DFT results

Q: What does PET-OMat-S (machine-learned potential) give for MnFeCo3Ni2Pd [C2/c, #15]?
A: The mean atomic volume is 11.8 Å³ per atom.

Q: What does r2SCAN give for PbVO3 [Pnma, #62] (using the CaVO3 cell parameters)?
A: The incompressibility is 297 GPa.

Task: estimate the rev-vdW-DF2 result for AlGaS2Se [Cmc2_1, #36].
Answer: enthalpy of formation -0.91 eV/atom

Task: estimate the r²SCAN+rVV10 result for ordered W0.5Mo0.5Pd2 [P4/mmm, #123] (applied [001]–[110] shear of +3%).
Answer: near-Fermi-level density of states (DOS, window half-width ≈ 0.2 eV) 0.718 states/eV per atom

Task: estimate the r2SCAN result for FePt2Pd6 [C2/m, #12].
Answer: average distance from the Pd site to its 12 nearest neighbors 2.750 Å

Q: What does PBEsol give for Y3Si2C2 [I4/mmm, #139]?
A: The near-Fermi-level density of states (DOS, window half-width ≈ 0.2 eV) is 0.584 states/eV per atom, the Voigt–Reuss–Hill shear modulus is 50.43 GPa, the modulus of elasticity (Hill average) is 130.0 GPa, the elastic stiffness c11 is 180.4 GPa, the elastic stiffness c12 is 82.28 GPa and the elastic stiffness c13 is 47.58 GPa.

Q: What does HSE06 give for ordered Ba0.8Ca0.2Te [R-3m, #166] (ε_biax = -1.5% in the (0001) plane)?
A: The length of lattice vector a is 4.810 Å, the cell length c is 60.80 Å, the density is 5.018 g/cc, the nearest-neighbor distance averaged over all atoms is 3.419 Å, the d_min(Ba–first shell) is 3.481 Å and the longest Ba–X distance (X = first-shell neighbor) is 3.484 Å.

Q: What does rVV10 give for PdSnBi [R-3m, #166]?
A: The lowest optical phonon frequency at Γ (imaginary shown as negative) is 41.26 cm^-1.